Calculated properties

At the r²SCAN-D4/SMD//B3LYP-D4 level, the aqueous cleavage of the B-O bond of B(OH)2-OSi(OH)3 (a cluster model of borosilicate glass) by HF with H3PO4 (associative route in 1 M pre-associated etchant with 3 extra explicit solvent waters) (remark: this method missed its lab check) shows a Gibbs free energy of the reactant complex relative to the separated reactants at 25 °C of 13.3 kJ/mol, a Gibbs free energy of the first transition state (B-F bond formation) relative to the separated reactants at 25 °C of 30.0 kJ/mol, a relative Gibbs energy of intermediate 1 (adduct, 25 °C, separated reactants = 0) of 6.2 kJ/mol, a Gibbs free energy of the second transition state (H transfer) relative to the separated reactants at 25 °C of 14.8 kJ/mol, a ΔG of the second intermediate vs. separated reactants (adduct, 25 °C) of 19.7 kJ/mol and a free energy of the third transition state (B-O bond breaking) with respect to the isolated reactants at 25 °C of 40.0 kJ/mol.
According to r²SCAN+rVV10, the reaction GeCl2(g) → GeCl2* (addition to dangling bonds; the Ge atom bridges the two sites) at two neighbouring rebonded atoms at a step's foot (bare Si and bare Si) on clean Si(001)-(2×1) surface with rebonded SB step edges (4.73 nm² surface cell) (remark: this method missed its lab check on barriers; no saddle was found; the steps were kept buckled, though a level form with spins is lower in some methods) has an activation barrier from the start of the path of 0.00 eV.